Q: What does GGA-PBEsol give for monoclinic ordered Au2Zn0.5Hg0.5GeS4 (space group Pm, no. 6) (remark: doubtful: the cell and its end members may not have kept one structure)?
A: The energy of mixing from Au2HgGeS4 and Au2ZnGeS4 in the Pmn21 structure is 3.445 meV/atom.